Computed values

Within PBEsol, wurtzite AlN alloyed with Y at 33.3% of the cation sites ((0001) film, +1% biaxial strain, one Al32Y16N48 SQS) (remark: not checked against measurements) is found to have a piezoelectrically stiffened longitudinal sound velocity along the c axis of 7.71 km/s. wurtzite AlN with Sr on 8.33% of the cation sites and Ge on 8.33% of the cation sites (stress-free, one quasi-random Al40Sr4Ge4N48 cell) was studied in LDA, where its piezoelectrically stiffened longitudinal sound velocity along the c axis equals 9.52 km/s. wurtzite GaN with La on 25% of the cation sites (stress-free, one quasi-random Ga36La12N48 cell) was studied in r2SCAN+rVV10 (remark: not checked against measurements), where its piezoelectrically stiffened longitudinal sound velocity along the c axis equals 6.35 km/s. Within PBEsol, wurtzite AlN alloyed with B at 16.7% of the cation sites ((0001) film, +2% biaxial strain, one Al40B8N48 SQS) (remark: not checked against measurements) is found to have a piezoelectrically stiffened longitudinal sound velocity along the c axis of 10.68 km/s.